First-principles data

Calculations on CsCl-type BrRb with HSEsol yield a calculated least direct gap of 5.41 eV, a density of 4.07 g/cm³ and an energy above competing phases of 30 meV/atom. In experiments on BrRb (NaCl structure, Fm-3m), the band gap is 7.2 eV. In experiments on BrRb (phase not stated), the density is 3.392 g/cm³ (single crystal, 180 K).

Calculations on the Ti-Ga-Sn compound Ti<sub>6</sub>GaSn (space group No. 164) with GGA-PBE yield a bulk modulus of 117 GPa.